At the r2SCAN on HSE06 geometries level, Cr in an interstitial position (Cr_i) in diamond-cubic germanium (at the measured lattice, charge +1, spin 5/2, about Td symmetry, nucleus: Ge with 4 Ge at 2.45 to 2.51 Å and 1 Cr at 2.86 Å, 2.86 Å from the atom with the most spin, mean of 6 alike) (remark: the isotropic part lacks core polarization) shows an a_iso(⁷³Ge) of -1.75 MHz and a ⁷³Ge dipolar hyperfine constant T (A∥ = a_iso + 2T) of -0.67 MHz.